* Al1 Bi3 Cu3 In1 (P1): r2SCAN+rVV10 volume per atom 22.5 Å^3/atom
* O2 Sc2 Sr1 (Pmmn): r2SCAN meta-GGA volume per atom 20.4 Å^3/atom
* O4 Y2 (C2/m): r2SCANh computed band-gap energy 5.40 eV
* Ga1 N5 Si1 Ti2 (P4/nmm): r2SCAN meta-GGA computed direct gap Eg^dir 0.46 eV